First-principles data

formula  symmetry  theory  result
MnCu5  Cmmm  PBEsol  compression modulus 156 GPa
ordered Nb$_{0.5}$Ta$_{1.5}$C  C2/m  rev-vdW-DF2  mean atomic volume 13.8 Å^3/atom